Simulation summary

Al2PSb (P3m1) was studied in GGA-PBEsol (remark: doubtful: it includes the strain energy of another functional's geometry), where its E_f equals -0.26 eV/atom.
pyrite-type tin dioxide (Pa-3) (-1% biaxial strain in the (111) plane) was studied in PBE0@PBE, where its computed Eg^dir equals 2.839 eV. Measurements on SnO2 (P42/mnm) find a band gap of 3.6 eV (n-type).
ScCrC2 (P6_3/mmc) was studied in PET-OMat-S (machine-learned potential), where its volume per atom equals 10.3 A^3/atom.
GaSn2 (Fm-3m) was studied in GGA-PBEsol, where its mass density equals 6.510 g/cc, its mean distance to the closest neighbouring atom equals 2.941 Å, its unit-cell edge length a equals 6.793 Å and its Ga-site bond length averaged over the 8 nearest neighbours equals 2.941 Å.